r2SCAN run on amorphous InGaZnO4 with a low mass density of 4.75 g cm⁻³, 24 In atoms, defect-free, quenched sample 1 (remark: not checked against measurements; a learned potential made the glass) finished: mean initial-state ΔE_B(In 1s) for the 18 sites with In–O coordination number 5 (zero at the mean of all In sites) = -0.01 eV, mean initial-state ΔE_B(In 1s) for the 4 sites with In–O coordination number 6 (zero at the mean of all In sites) = -0.10 eV
r2SCAN run on a-InGaZnO (In:Ga:Zn = 5:1:6), 30 In atoms, defect-free, quenched sample 3 (remark: not checked against measurements; a learned potential made the glass) finished: mean initial-state ΔE_B(In 1s) for the 3 sites with In–O coordination number 4 (zero at the mean of all In sites) = 0.04 eV, mean initial-state ΔE_B(In 1s) for the 13 sites with In–O coordination number 5 (zero at the mean of all In sites) = 0.04 eV, mean initial-state ΔE_B(In 1s) for the 14 sites with In–O coordination number 6 (zero at the mean of all In sites) = -0.05 eV